First-principles data

Q: What does HSE06 on r2SCAN geometries give for a Ga atom (bonded to 4 O at 1.82 to 1.90 Å) in amorphous InGaZnO4 of low density (5.24 g/cm³) (defect-free, quenched sample 8) (remark: such values missed their lab check; a learned potential made the glass)?
A: The quadrupole coupling C_Q of ⁷¹Ga is 15.0 MHz.